Simulation summary

Task: estimate the r2SCAN on r2SCAN+rVV10 geometries result for a surface N atom (bonded to Si, and to W of the adsorbate; accepting an H bond from N; 0.1 Å below the adsorbate-free surface's top heavy atom) beside the adsorbed product of the step N-H* + WF6 → N-WF5* + HF on β-Si3N4(0001) with 6.0 NH2 and 6.0 NH per nm² (coverage 0.67 per nm²) (remark: the product may have lower forms).
Answer: ground-state q_Bader(N) -1.58 e and N Bader charge (core-hole state, incl. hole charge) -1.30 e

Task: estimate the r2SCAN on r2SCAN+rVV10 geometries result for an N atom (in C9H24N3Zr; bonded to 2 C and Zr; N-C 1.44 to 1.45 Å, N-Zr 2.04 Å) of reacted Zr(NEtMe)4 (split into C9H24N3Zr (on O and Si) and C3H8N (on Si)) on dried amorphous SiO2 surface with strained, exposed Si and a free OH density of 1.4 nm⁻² (adsorbed at an areal density of 0.69/nm²) (remark: one small patch, and a learned potential made the glass; the surface is metastable, as it has a lower form; other products may be lower).
Answer: ground-state q_Bader(N) -1.32 e, N Bader charge (core-hole state, incl. hole charge) -1.22 e and adsorbate Bader electron gain in the core-hole state (overstates charge transfer) 0.17